| Formula | System | Functional | Remark | Result |
|---|---|---|---|---|
| NHNH adsorbed on Mo(321) | - | rev-vdW-DF2 | - | d(N_ads–Mo_surf), shortest 2.13 Å; intra-adsorbate N–H bond length 1.03 Å; N–N bond length in the adsorbate 1.48 Å |
| Mo(NtBu)2(NMe2)2 adsorbed on bare β-Mo2N(001) | molecularly adsorbed at 0.69 per nm² | rev-vdW-DF2 | the surface is metastable, as it has a lower form | length of the shortest adsorbate-to-surface N-Mo bond 2.03 Å |